Calculated properties

At the HSE06 level, tetragonal Ba4SbPO (I4mm, no. 107) shows a calculated bandgap energy of 1.21 eV.